* amorphous In-Ga-Zn-O (In:Ga:Zn = 1:4:1), O atom (bonded to 1 In, 1 Ga and 1 Zn; 3.39 Å from the defect) at an O vacancy holding one H (charge +1; as H on metal; the missing O was bonded to 3 Ga; nearest metals Ga at 1.8 Å, Ga at 2.0 Å, Ga at 2.5 Å, Ga at 3.4 Å and In at 3.6 Å): LAK on r²SCAN geometries (remark: such values missed their lab check; a learned potential made the glass) NQCC C_Q for ¹⁷O 5.04 MHz